Simulation summary

A substitutional magnesium impurity at the nickel site in KNi₂Se₂ (I4/mmm) (1 out of 10) was studied in PET-OMat-S (machine-learned potential), where its substitution energy equals -1.4 eV.